We ran r²SCAN molecular dynamics on the recoil ejection of HfF from the surface of initially bare monoclinic HfO2(-111), then modified (O replaced by 2 F: 5.3 per nm²) (kick along the outward normal to the group HfF as a whole, which has 3 Hf-O and 4 Hf-F bonds to the surface and whose Hf lies 1.86 Å below the highest atom, 1.31 nm² cell at 0 K, one trajectory after a recoil of 20.54 eV) (remark: may be off, as the trajectory didn't conserve energy well) and found that its vertical displacement of HfF at 113.55 fs is 3.51 Å, its vertical displacement of HfF at 142.77 fs is 4.04 Å, its vertical displacement of HfF at 171.8 fs is 4.54 Å, its vertical displacement of HfF at 198.38 fs is 5.01 Å and its vertical displacement of HfF at 234.59 fs is 5.54 Å.